Calculated properties

compound	symmetry	theory	result
BBrF6S	Cm, monoclinic	r2SCAN+D4	calculated min. direct gap 4.61 eV
AcNbO6Ra2	C2/m, monoclinic	r2SCANh	calculated min. direct gap 4.43 eV; mass per unit volume 8.36 g/cm^3; formation energy ΔE_cp relative to the most competing phases 0 meV/atom